DFT results

Zr2Pt9Cu (space group P4/mmm) | r2SCAN | absolute value of the nuclear quadrupole coupling constant of copper 6.25 MHz | highest NQR transition frequency for Cu 3.12 MHz
NbCoIr (space group P6_3/mmc) | r2SCAN | absolute value of the nuclear quadrupole coupling constant of cobalt 63.6 MHz | highest NQR transition frequency for Co 13.6 MHz
LaNbSn3 (space group P6_3/mmc) | r2SCAN | absolute value of the nuclear quadrupole coupling constant of niobium 61.7 MHz | highest NQR transition frequency for Nb 10.3 MHz | Vzz(Sn) 9.45 ×10²¹ V/m² | asymmetry parameter of the electric field gradient at Sn 0.20
HfTiSbAs (space group P6_3mc) | r2SCAN | absolute value of the nuclear quadrupole coupling constant of titanium 8.44 MHz | highest NQR transition frequency for Ti 1.81 MHz | Vzz(Sb) -4.19 ×10²¹ V/m² | asymmetry parameter of the electric field gradient at Sb 0.00 | absolute value of the nuclear quadrupole coupling constant of antimony 55.1 MHz | highest NQR transition frequency for Sb 16.5 MHz